{"compound": "hexagonal HoPdZn", "space_group": "#189", "method": "r2SCAN meta-GGA", "PDOS(EF) of holmium 5d orbitals per eV per atom of Ho": 1.11, "PDOS(EF) of palladium 4d orbitals per eV per atom of Pd": 0.15, "PDOS(EF) of zinc 3d orbitals per eV per atom of Zn": 0.008}
{"compound": "monoclinic SrTe2", "space_group": "#15", "method": "r²SCAN+rVV10", "Vzz at the Sr nucleus [×10²¹ V/m²]": 0.69, "quadrupole asymmetry parameter for strontium": 0.87, "Sr quadrupolar coupling constant CQ (absolute value) [MHz]": 5.08, "maximum strontium nuclear quadrupole resonance (NQR) frequency [MHz]": 0.792, "Vzz at the Te nucleus [×10²¹ V/m²]": 75.4, "quadrupole asymmetry parameter for tellurium": 0.13}
{"compound": "orthorhombic LiSr2PaS5", "space_group": "#36", "method": "r²SCAN+rVV10 shifted to the HSE06 gap", "index of refraction for a-polarized light (589 nm)": 2.57, "b-axis refractive index at 589 nm": 2.65, "RI at 589 nm (along c)": 2.40}
{"compound": "tetragonal Ca2Pd4Sb3As", "space_group": "#115", "method": "r2SCAN meta-GGA", "Vzz at the Ca nucleus [×10²¹ V/m²]": 0.50, "quadrupole asymmetry parameter for calcium": 0.39, "Ca quadrupolar coupling constant CQ (absolute value) [MHz]": 0.490, "maximum calcium nuclear quadrupole resonance (NQR) frequency [MHz]": 0.103, "Vzz at the As nucleus [×10²¹ V/m²]": -10.5, "quadrupole asymmetry parameter for arsenic": 0.00}